Computed values

crystal; symmetry; case; theory; remark; result; experiment
tetragonal ordered Cd0.5Zn0.5Se; I-42d; -; Stillinger-Weber (force field); -; "shear modulus (Hill average) 30.10 GPa; Young's modulus (Hill average) 77.37 GPa; elastic constant C11 91.51 GPa; elastic constant C12 39.97 GPa; elastic constant C13 45.46 GPa; elastic constant C33 96.41 GPa"; -
hexagonal Li2MgSn; P63/mmc; in the Li2MgPb lattice; PET-MAD-S 1.6 (machine-learned potential); -; "shear modulus (Hill average) 19.91 GPa; Young's modulus (Hill average) 47.78 GPa; elastic constant C11 76.58 GPa; elastic constant C12 26.00 GPa; elastic constant C13 -0.39 GPa; elastic constant C33 49.42 GPa"; -
In2PAs; P-4m2; -; PBEsol; -; "shear modulus (Hill average) 28.43 GPa; Young's modulus (Hill average) 73.71 GPa; elastic constant C11 104.4 GPa; elastic constant C12 29.31 GPa; elastic constant C13 47.82 GPa; elastic constant C33 84.22 GPa"; -
trigonal Au7In3Sn2Bi3; P3m1; -; PET-MAD-S 1.6 (machine-learned potential); -; "shear modulus (Hill average) 3.36 GPa; Young's modulus (Hill average) 9.89 GPa; elastic constant C11 74.61 GPa; elastic constant C12 69.09 GPa; elastic constant C13 59.52 GPa; elastic constant C33 64.11 GPa"; -
Sc4GaN5; R-3m; -; MACE-MPA-0+D3(BJ) (machine-learned potential); -; "shear modulus (Hill average) 146.1 GPa; Young's modulus (Hill average) 358.2 GPa; elastic constant C11 433.6 GPa; elastic constant C12 123.5 GPa; elastic constant C13 99.83 GPa; elastic constant C33 448.5 GPa"; -
trigonal BeZnSeTe; P3m1; -; PET-MAD-S 1.6 (machine-learned potential); -; "shear modulus (Hill average) 31.06 GPa; Young's modulus (Hill average) 78.60 GPa; elastic constant C11 93.14 GPa; elastic constant C12 36.20 GPa; elastic constant C13 29.06 GPa; elastic constant C33 130.4 GPa"; -
orthorhombic ScVB4; Pmmm; -; MACE-MPA-0 (machine-learned potential); -; "shear modulus (Hill average) 194.7 GPa; Young's modulus (Hill average) 454.6 GPa"; -
rhombohedral CaMgSeTe; R3m; -; PET-OMat-S (machine-learned potential); -; "shear modulus (Hill average) 26.06 GPa; Young's modulus (Hill average) 65.90 GPa; elastic constant C11 79.04 GPa; elastic constant C12 29.52 GPa; elastic constant C13 30.35 GPa; elastic constant C33 80.56 GPa"; -
cubic Ru3Ge; Pm-3m; -; PET-OMat-S (machine-learned potential); -; "shear modulus (Hill average) 24.11 GPa; Young's modulus (Hill average) 69.91 GPa; elastic constant C11 252.1 GPa; elastic constant C12 221.2 GPa; elastic constant C44 32.52 GPa; Poisson's ratio (Hill average) 0.450"; -
orthorhombic CoFeB; Ima2; -; MACE-MPA-0 (machine-learned potential); -; "shear modulus (Hill average) 150.3 GPa; Young's modulus (Hill average) 372.9 GPa; Poisson's ratio (Hill average) 0.240; longitudinal speed of sound in a polycrystal 7.459 km/s; transverse speed of sound in a polycrystal 4.360 km/s; elastic Debye temperature 697.5 K"; -
CdTe; -; -; PBE; -; "shear modulus (Hill average) 13.81 GPa; Young's modulus (Hill average) 36.73 GPa; elastic constant C11 47.14 GPa; elastic constant C12 30.24 GPa; elastic constant C44 19.21 GPa"; shear modulus 14.2 GPa, Young's modulus 36.52 GPa (cubic), C11 53.3 GPa (zinc blende), C12 36.5 GPa (zinc blende), C44 20.44 GPa (single crystal, 293 K, ultrasonic)
monoclinic ordered Si0.5Ge0.5; Cm; -; Tersoff (force field); -; "shear modulus (Hill average) 55.88 GPa; Young's modulus (Hill average) 137.9 GPa"; -
trigonal InAl2Sb2As; P3m1; -; SevenNet-l3i5 (machine-learned potential); -; "shear modulus (Hill average) 18.50 GPa; Young's modulus (Hill average) 49.36 GPa; elastic constant C11 75.88 GPa; elastic constant C12 36.36 GPa; elastic constant C13 34.40 GPa; elastic constant C33 84.19 GPa"; -
gamma-CuBr; F-43m; -; PBEsol; doubtful; "shear modulus (Hill average) 12.17 GPa; Young's modulus (Hill average) 34.21 GPa; elastic constant C11 69.11 GPa; elastic constant C12 55.89 GPa; elastic constant C44 18.29 GPa; Poisson's ratio (Hill average) 0.405"; C11 43.5 GPa, C12 34.9 GPa, C44 14.7 GPa
monoclinic Cs5RbBr6; P2/m; -; WC; -; "shear modulus (Hill average) 10.88 GPa; Young's modulus (Hill average) 27.08 GPa"; -
NbVCo3Cu3; P-4m2; -; SevenNet-l3i5 (machine-learned potential); -; "shear modulus (Hill average) 55.11 GPa; Young's modulus (Hill average) 152.4 GPa; elastic constant C11 298.3 GPa; elastic constant C12 217.5 GPa; elastic constant C13 172.7 GPa; elastic constant C33 251.1 GPa"; -
Ga5PAs3Sb; R3m; -; SevenNet-l3i5 (machine-learned potential); -; "shear modulus (Hill average) 28.93 GPa; Young's modulus (Hill average) 74.81 GPa; elastic constant C11 103.8 GPa; elastic constant C12 42.61 GPa; elastic constant C13 36.17 GPa; elastic constant C33 104.5 GPa"; -
Y2Sc2AlN5; R3m; -; SevenNet-l3i5 (machine-learned potential); -; "shear modulus (Hill average) 96.71 GPa; Young's modulus (Hill average) 246.3 GPa; elastic constant C11 304.6 GPa; elastic constant C12 132.2 GPa; elastic constant C13 99.60 GPa; elastic constant C33 359.2 GPa"; -
trigonal ordered Ga0.5Al0.5P0.5Sb0.5; P3m1; -; PBE; -; "shear modulus (Hill average) 33.27 GPa; Young's modulus (Hill average) 83.19 GPa; elastic constant C11 99.57 GPa; elastic constant C12 35.74 GPa; elastic constant C13 24.78 GPa; elastic constant C33 130.8 GPa"; -
hexagonal Ta2Hf2CN3; P-6m2; -; PET-OMAD-S (machine-learned potential); -; "shear modulus (Hill average) 154.5 GPa; Young's modulus (Hill average) 392.0 GPa; elastic constant C11 447.2 GPa; elastic constant C12 149.0 GPa; elastic constant C13 219.8 GPa; elastic constant C33 484.2 GPa"; -
hexagonal HfSi2; P6422; -; PET-OMat-S (machine-learned potential); -; "shear modulus (Hill average) 77.74 GPa; Young's modulus (Hill average) 194.7 GPa; elastic constant C11 241.8 GPa; elastic constant C12 68.34 GPa; elastic constant C13 71.65 GPa; elastic constant C33 274.7 GPa"; -
orthorhombic ordered Cd0.5Zn0.5Bi2; F222; -; PET-OMat-S (machine-learned potential); -; "shear modulus (Hill average) 7.65 GPa; Young's modulus (Hill average) 20.96 GPa; Poisson's ratio (Hill average) 0.370; longitudinal speed of sound in a polycrystal 2.120 km/s; transverse speed of sound in a polycrystal 0.961 km/s; elastic Debye temperature 99.69 K"; -
tungstenite (WS2); P63/mmc; -; rev-vdW-DF2; -; "shear modulus (Hill average) 43.65 GPa; Young's modulus (Hill average) 105.3 GPa; elastic constant C11 244.0 GPa; elastic constant C12 53.74 GPa; elastic constant C13 10.79 GPa"; WS2 (P63/mmc): Young's modulus 302.4 GPa (monolayer)
orthorhombic CoPtNi6; Pmm2; -; PET-OMat-S (machine-learned potential); -; "shear modulus (Hill average) 77.00 GPa; Young's modulus (Hill average) 205.1 GPa"; -